{"formula": "ordered W0.5Mo0.5O3", "sg": "Pmc21", "case": "2D sheet, 1 layer", "xc": "rVV10", "remark": "doubtful", "VBM depth below vacuum [eV]": 8.24}